{"formula": "diffusion of Ta along the (10-11)[1-210] symmetric tilt GB in hcp Ru", "xc": "PBEsol", "remark": "the same calculation in r2SCAN missed its lab check", "energy of the substitutional Ta above the most stable state of Ta there [eV]": 0.00, "energy of the pair of substitutional Ta and a vacancy on Ru sites above the most stable state of Ta there [eV]": 2.10}
{"formula": "GB diffusion of Ta in the Σ5 (310)[001] symmetric tilt GB of fcc Cu", "xc": "PBEsol", "remark": "the same calculation in r2SCAN missed its lab check", "energy of the substitutional Ta above the most stable state of Ta there [eV]": 0.00, "energy of the pair of substitutional Ta and a vacancy on Cu sites above the most stable state of Ta there [eV]": 0.77, "energy of the Ta interstitial or interstitialcy above the most stable state of Ta there [eV]": 0.32}